{"formula": "tetragonal ordered Mg0.25Zn0.75O", "sg": "I-42m, no. 121", "case": "+1.5% biaxial strain in the (001) plane, other dimensions held", "xc": "DFT-PBE", "remark": "doubtful", "mean electronic dielectric constant ε∞": 4.420, "zero-frequency electronic refractive index (directional average)": 2.102}